Computed values

Compound & Space group & Case & Theory & Remark & Result \\
\hline
diamond cubic elemental silicon & Fd-3m, cubic & Ga_{Si}-Cr_{i} associate, charge 0, spin 5/2, about C3v symmetry, nucleus: Si with 4 Si at 2.32 to 2.35 Å, 4.82 Å from the atom with the most spin, mean of 3 alike & DD-PBE0 on HSE06 geometries & - & spin-up minus spin-down electron count in the atom's Voronoi cell 0.020 electrons \\
monoclinic hafnium(IV) oxide & - & C_{O}-Ta_{Hf} associate, charge +2, spin 1/2, on the O site with 3 Hf at a mean 2.08 Å, about C1 symmetry, nucleus: Hf with 6 O at 2.06 to 2.24 Å and 1 C at 2.28 Å, 2.28 Å from the atom with the most spin & PBEsol on HSE06 geometries & - & spin-up minus spin-down electron count in the atom's Voronoi cell 0.011 electrons \\
3C-carborundum & - & W_{Si} center, 3C polytype, charge +1, spin 1/2, about D2d symmetry, nucleus: C with 4 Si at 1.87 to 1.89 Å, 4.77 Å from the atom with the most spin, mean of 8 alike & r²SCAN on HSE06 geometries & - & spin-up minus spin-down electron count in the atom's Voronoi cell 0.004 electrons \\
monoclinic zirconium(IV) oxide & P21/c, monoclinic & Cl_{O}-H_{i} associate, charge -1, spin 1/2, on the O site with 3 Zr at a mean 2.09 Å, about C1 symmetry, nucleus: Zr with 7 O at 2.05 to 2.34 Å and 1 Cl at 3.28 Å, 4.02 Å from the atom with the most spin & HSE06 hybrid DFT & - & spin-up minus spin-down electron count in the atom's Voronoi cell 0.026 electrons; PAW-sphere s spin population of the atom 0.002 electrons; atomic d spin population ρ_d (PAW sphere) 0.020 electrons \\
cubic yttrium sesquioxide & - & Ca_{Y}-N_{O} associate, charge -1, spin 1/2, on the Y site with 6 O at a mean 2.28 Å, about C1 symmetry, nucleus: Y with 1 N at 2.27 Å and 5 O at 2.27 to 2.33 Å, 2.27 Å from the atom with the most spin & PBEsol on HSE06 geometries & - & spin-up minus spin-down electron count in the atom's Voronoi cell -0.006 electrons \\
Si2N2O & Cmc21 & Cr on Si's site, charge +1, spin 1/2, about C1 symmetry, nucleus: Si with 1 O at 1.61 Å and 3 N at 1.71 to 1.75 Å, 3.12 Å from the atom with the most spin & HSE06 hybrid DFT & - & spin-up minus spin-down electron count in the atom's Voronoi cell 0.007 electrons; PAW-sphere s spin population of the atom 0.002 electrons; p-orbital spin population in the atom's PAW sphere 0.004 electrons; atomic d spin population ρ_d (PAW sphere) 0.001 electrons \\
beta-Si3N4 & P63/m & Al on Si's site next to Al on Si's site, charge -1, spin 1/2, about Cs symmetry, nucleus: Si with 4 N at 1.69 to 1.75 Å, 3.43 Å from the atom with the most spin, mean of 4 alike & PBEsol on HSE06 geometries & - & spin-up minus spin-down electron count in the atom's Voronoi cell 0.001 electrons \\
hafnium zirconate & Pc, monoclinic & Al_{Hf}-Si_{Hf} associate, polar orthorhombic phase, Hf and Zr in alternate (001) planes, charge 0, spin 1/2, about C1 symmetry, nucleus: Si with 4 O at 1.67 to 1.70 Å, part of the defect, 2.86 Å from the atom with the most spin & HSE06 hybrid DFT & a lower, rearranged state exists & spin-up minus spin-down electron count in the atom's Voronoi cell -0.001 electrons; p-orbital spin population in the atom's PAW sphere -0.001 electrons \\
ZB indium monophosphide & - & Se_{P}-V_{In} associate, charge -1, spin 1/2, about Cs symmetry, nucleus: P with 3 In at 2.55 Å, with the most spin & r²SCAN on HSE06 geometries & - & spin-up minus spin-down electron count in the atom's Voronoi cell 0.710 electrons \\
hexagonal La2O3 & P-3m1 & Ge on La's site next to a vacancy of O, charge 0, spin 1/2, on the O site with 4 La at a mean 2.39 Å, about Cs symmetry, nucleus: La with 7 O at 2.34 to 2.94 Å, 3.89 Å from the atom with the most spin, mean of 2 alike & PBEsol on HSE06 geometries & this charge is never the stable one & spin-up minus spin-down electron count in the atom's Voronoi cell 0.018 electrons \\
tetragonal rutile tin(IV) oxide & - & W_{Sn} center, charge +1, spin 1/2, about D2h symmetry, nucleus: W with 6 O at 1.95 to 1.99 Å, part of the defect and with the most spin & PBEsol on HSE06 geometries & sensitive to the k-mesh & spin-up minus spin-down electron count in the atom's Voronoi cell 0.673 electrons \\
α-aluminum(III) oxide & - & Ru_{Al} center, charge +2, spin 3/2, about C3 symmetry, nucleus: Ru with 6 O at 1.89 to 1.96 Å, part of the defect and with the most spin & r²SCAN on HSE06 geometries & - & spin-up minus spin-down electron count in the atom's Voronoi cell 2.003 electrons \\